Q: What does HSE03 give for the Hg2MgS2Se (100) surface (space group I-4m2, #119) (8.4 Å thin film)?
A: The IP is 6.07 eV.